compound; space group; system; functional; remark; result
TiAl3; I4/mmm; Ir migration by the vacancy mechanism, starting from Ir on Al's site and a vacancy of Al, whose lowest pair has Ir moved to Ti's site; r²SCAN; -; "q_Bader(Ir) at the transition state -2.68 e; magnetic moment of Ir at the transition state 0 Bohr magnetons; relaxation volume at the saddle point -7.2 Å^3; closest Ir-Al contact in the saddle-point configuration 2.57 Å; closest Ir-Ti contact in the saddle-point configuration 2.59 Å"
Al3Ru2; I4/mmm, #139; iridium diffusion via vacancies, substitutional on the Al site, paired with V_Al; r²SCAN; -; "q_Bader(Ir) at the transition state -2.05 e; magnetic moment of Ir at the transition state 0 Bohr magnetons; relaxation volume at the saddle point -5.0 Å^3; closest Ir-Al contact in the saddle-point configuration 2.49 Å; closest Ir-Ru contact in the saddle-point configuration 2.60 Å"
additional iridium atom in the amorphous Y2Si2O7 matrix; -; in charge state 0, mean value across supercells; r²SCAN; a learned potential made the glass; "Bader charge on the iridium (Ir) atom before migration -0.18 e; total spin magnetic moment at the initial NEB endpoint 1 Bohr magnetons; distance from Ir to its nearest atom at the start of migration 1.98 Å; glass strain energy at the initial minimum of the migration path 2.77 eV"